Simulation summary

When Zr<sub>2</sub>SbP (#194) is calculated with r2SCAN, the energy below which phonons contribute half of the electrical resistivity at 77 K is 18 meV.

We ran r²SCAN+rVV10 on CoCrSe2 (Pmm2) (at 600 K) and found that its size of cubic forces relative to harmonic forces in per cent for classical thermal motion is 29, its percent of heat-carrying phonon scattering due to four-phonon processes is 17 and its percentage of lattice thermal conductivity from wave-like tunnelling is 1.

When Na4Ga3Ge3O12Cl (P-43n) is calculated with r2SCAN, the Na root mean square displacement (1D RMSD) at 0 K is 0.068 Å, the Ga root mean square displacement (1D RMSD) at 0 K is 0.040 Å, the Ge root mean square displacement (1D RMSD) at 0 K is 0.038 Å, the O root mean square displacement (1D RMSD) at 0 K is 0.062 Å and the Cl root mean square displacement (1D RMSD) at 0 K is 0.066 Å.

When Sn<sub>4</sub>Pd (#68) is calculated with r2SCAN (remark: without LO-TO splitting), the highest phonon wavenumber at q = 0 (without LO–TO splitting) is 157 cm-1.